Computed values

When N_O in cubic perovskite BaMoO3 (Pm-3m) (16.7% N) is calculated with r²SCAN, the D(E) averaged from about 0.4 eV below to about 0.4 eV above EF is 0.347 states/eV per atom.
When cubic SrF2(110) (6.1 Å film) is calculated with SevenNet-0 (machine-learned potential), the surface energy γ is 0.64 J/m². In experiments on SrF2 (fluorite, Fm-3m), the surface energy is 0.42 J/m² (controlled cleavage).